Simulation summary

Calculations on Ni2Ge3O8 [C2/m] with LDA yield a maximum local spin moment of 1.572 Bohr magnetons.
Calculations on a lithium substitutional on zinc (site 1 of 4) in monoclinic Zn₄Cd₄S₇Te [Pm, No. 6] (1 in 8) with r²SCAN+D3(BJ)+SOC (remark: doubtful: it includes the strain energy of another functional's geometry) yield an energy of substitution of -0.22 eV.